Simulation summary

r2SCAN meta-GGA gives C_O in monoclinic HfO₂ [P2₁/c] (on the O site with 3 Hf neighbours at a mean 2.08 Å, net spin 1 μB at charge +1 and 0 μB at charge 0, in a metastable form at charge 0) (remark: it has rearranged away from the named sites; one charge is never the lowest (negative U); the host also self-traps holes; such energies were too low in their lab check) a vertical photoluminescence energy for hole capture at charge 0 of 1.25 eV and a vertical valence-band-to-defect transition energy, initial charge +1 of 3.91 eV.
HSE06 hybrid DFT predicts that Hg_Ga in InGaZnO₄ [P2/m] (with its cations ordered, net spin 1 μB at charge 0 and 0 μB at charge -1) (remark: such energies were too low in their lab check) has a vertical emission energy for radiative capture of an electron by the defect in charge state 0 of 0.98 eV, a vertical excitation energy from the defect level to the CBM, initial charge state -1 of 2.60 eV, a vertical photoluminescence energy for hole capture at charge -1 of 0.42 eV and a vertical valence-band-to-defect transition energy, initial charge 0 of 2.04 eV.
DD-r2SCAN predicts that Ti on Si's site in beta-Si3N4 [P63/m] (net spin 0 μB at charge 0 and 1 μB at charge -1) (remark: such values missed their lab check) has a vertical emission energy for radiative capture of an electron by the defect in charge state 0 of 2.14 eV, a vertical excitation energy from the defect level to the CBM, initial charge state -1 of 3.77 eV, a vertical photoluminescence energy for hole capture at charge -1 of 3.18 eV and a vertical valence-band-to-defect transition energy, initial charge 0 of 4.81 eV.
r2SCAN meta-GGA predicts that the (Sn_Si–Mg_Si) defect complex in alpha-quartz SiO₂ [P3₂21] (net spin 1 μB at charge -1 and 0 μB at charge -2, in a metastable form at charge -2) (remark: such energies were too low in their lab check) has a vertical emission energy for radiative capture of an electron by the defect in charge state -1 of 2.54 eV, a vertical excitation energy from the defect level to the CBM, initial charge state -2 of 4.90 eV, a vertical photoluminescence energy for hole capture at charge -2 of 1.71 eV and a vertical valence-band-to-defect transition energy, initial charge -1 of 4.06 eV.
DD-r2SCAN gives Pt_Ga in wurtzite GaN [P6₃mc] (net spin 1 μB at charge +2 and 2 μB at charge +1) (remark: such values missed their lab check) a vertical emission energy for radiative capture of an electron by the defect in charge state +2 of 2.56 eV, a vertical excitation energy from the defect level to the CBM, initial charge state +1 of 3.63 eV, a vertical photoluminescence energy for hole capture at charge +1 of 0.06 eV and a vertical valence-band-to-defect transition energy, initial charge +2 of 1.13 eV.
HISS gives Tc_Si in 4H-SiC [P6₃mc] (on the hexagonal site of Si, net spin 1 μB at charge 0 and 0 μB at charge -1) (remark: such values missed their lab check) a vertical emission energy for radiative capture of an electron by the defect in charge state 0 of 0.67 eV, a vertical excitation energy from the defect level to the CBM, initial charge state -1 of 1.21 eV, a vertical photoluminescence energy for hole capture at charge -1 of 2.47 eV and a vertical valence-band-to-defect transition energy, initial charge 0 of 3.01 eV.
r2SCAN meta-GGA predicts that Hᵢ in diamond cubic Si (net spin 1 μB at charge 0 and 0 μB at charge -1, in a metastable form at charge 0) (remark: one charge is never the lowest (negative U); such energies were too low in their lab check) has a vertical emission energy for radiative capture of an electron by the defect in charge state 0 of 0.35 eV, a vertical excitation energy from the defect level to the CBM, initial charge state -1 of 0.60 eV, a vertical photoluminescence energy for hole capture at charge -1 of 0.17 eV and a vertical valence-band-to-defect transition energy, initial charge 0 of 0.43 eV.